Compound, Case, Method, Remark, EA [eV]
Bi2Te2Se, 2D sheet, DFT-PBE, doubtful, 4.9
cobalt chloride (CoCl2), "2D sheet, uniaxial ε = +0.75% along the shortest lattice translation", HSE03, -, 4.1
CIPSe (CuInP2Se6), "2D sheet, uniaxial ε = +1% along the shortest lattice translation", DFT-PBEsol, -, 4.5
SnSb2Te4, 2D sheet, hybrid DFT (HSE06), -, 4.2
zinc oxide (ZnO), 2D sheet, DFT (r2SCAN), -, 3.1
MnBiSbTe4, 2D sheet, SCAN, -, 4.2
arsenic triiodide (AsI3), 2D sheet, DFT (LDA), -, 4.0
HfSTe, "2D sheet, +0.5% in-plane biaxial strain", DFT-PBE, doubtful, 4.6